Computed values

With vdW-DF3-opt1, we obtain for In2Ta3Se6 in R32, No. 155 (remark: doubtful: it includes the strain energy of another functional's geometry) an E_form of -0.72 eV/atom.
With PBEsol, we obtain for the (010) surface of FeTi2Si2 in C2/m (5.6 Å film) an electronic density of states near the Fermi level (within about 0.2 eV) of 0.984 states/eV per atom, a spin polarization ratio near the Fermi energy of 11.20 % and a highest spin moment of any atom of 1.681 μB.